Computed values

Task: estimate the rev-vdW-DF2 result for the reaction SiC* → C* + Si* on Si-terminated C54-TiSi2(111) (remark: not checked against measurements; the surface itself rearranges).
Answer: reaction energy E_rxn, non-interacting separate adsorbates 0.58 eV

Q: What does DFT-LDA give for the polar Pca2₁ phase of ZrO2 with 6.25 cat.% Sc and compensating vacancies on 1.56% of O sites ((111) film under +2% biaxial strain, one quasirandom Zr30Sc2O63 supercell, lowest of the unconstrained polarization-reversal paths found, 32 f.u. reversed) (remark: not checked against measurements)?
A: The ΔE_sw (switching barrier) is 11.4 meV per formula unit.

Q: What does rev-vdW-DF2 give for the elementary step CHCHC(O)CHCCHC* + * → CCHCCHCO* + C2H2* on Ni(111)?
A: The d(C–C) at the saddle point for the bond being cleaved is 1.92 angstrom, the absolute value of the transition-state imaginary frequency, frozen slab is 384 cm⁻¹, the Bader charge on the adsorbate in the transition state (net) is -1.50 e and the zero-point vibrational energy correction to the forward reaction barrier is -0.05 eV.

Q: What does ωB97M-V//ωB97X-D3(BJ) give for the pre-reaction complex for the gas-phase abstraction reaction TaI5 + SiH3 → TaI4 + SiH3I (doublet state) (remark: not checked against measurements; strong spin-orbit coupling is left out)?
A: The H − H(separated reactants) at 298 K is -22.8 kJ/mol.

Q: What does harmonic transition-state theory on rev-vdW-DF2 give for the dissociation of adsorbed CH3CHCHC into adsorbed CH2CHCHC and H on Ru(0001) (remark: this method missed its lab check on barriers)?
A: The log₁₀ of the forward rate constant k_f (s⁻¹) at 200 °C is 9.7, the log₁₀ of the forward rate constant k_f (s⁻¹) at 300 °C is 10.2, the log₁₀ of the forward rate constant k_f (s⁻¹) at 400 °C is 10.5 and the log10 of the reverse rate constant in s⁻¹ at 300 °C, per site at unit coverages is 6.0.

Task: estimate the transition-state theory on rev-vdW-DF2//r2SCAN+rVV10 result for (2,4-dimethylpentadienyl)(ethylcyclopentadienyl)ruthenium adsorbed on a full inhibitor layer of bis(dimethylamino)dimethylsilane (bound by SiMe2(NMe2)2 + H* → SiC4H12N* + C2H7N; 2.1 per nm²) on amorphous SiO2 with 4.1 OH per nm² (1.45 nm² cell, gas at 10 Pa) (remark: not checked against measurements; one patch of a glass that a learned potential made; the slab has a lower form; with estimated vibrations).
Answer: log10 of the equilibrium site occupancy (fraction of sites) by the intact molecule at 250 °C, neglecting reactions -8.5

Task: estimate the rev-vdW-DF2 result for substitutional In at a top-layer Si site of the Si-terminated IrSi(011) surface (indexed with b < a < c) (remark: this method missed its lab check on pure metals).
Answer: formation energy of substitutional In at the Si site relative to InH3(g) − 3/2 H2(g) and Si(s) -1.49 eV

Task: estimate the LDA on r2SCAN+rVV10 geometries result for a free-standing (011) film of 7 cation layers cut from non-polar orthorhombic (Pbcn) ZrO2 (indexed on a 5.0 × 5.6 × 5.2 Å cell, bare) (remark: not checked against measurements; the Pbcn crystal isn't quite a minimum; the film left that phase as it relaxed, and what it became depends on the search).
Answer: slab energy in excess of the bulk crystal divided by the total area of both surfaces 1.554 J m-2, energy above the bulk monoclinic (P21/c) polymorph 730.6 meV per cation and absolute difference in E_vac between the top and bottom surfaces 0.00 eV

Q: What does r2SCAN+rVV10 give for H-covered Rh(111) at a coverage of 8.0 H atoms/nm², starting from the clean surface (periodic surface cell, 0.75 nm² in area) (remark: its electronic state is in doubt; r2SCAN+rVV10's magnetism here may be an artefact)?
A: The N_broken (back bonds, per cell) is 0.0.

Task: estimate the ωB97M-V//ωB97X-D3(BJ) result for the gas-phase dissociation SiHMeCl2⁺ → SiMeCl2 + H⁺ (remark: not checked against measurements).
Answer: fragmentation energy at 0 K 6.85 eV

Task: estimate the RPA on r2SCAN's orbitals result for an added K atom in a-InGaZnO4 (in charge state +1, mean value across supercells) (remark: not checked against measurements; a learned potential made the glass; a lower path may be missing; from 1 of 3 cells).
Answer: change in the 10 Å migration barrier from the lowest site, relative to r2SCAN 0.15 eV

Q: What does r2SCAN+rVV10 give for single V atom on freestanding single-vacancy (SV) graphene, one C atom removed (as adsorbed)?
A: The QTAIM charge of V is 1.36 e, the Hirshfeld spin population of V, N↑ − N↓ is 1.08 μ_B, the total magnetisation is 1 μ_B and the shortest V-C distance is 1.86 angstrom.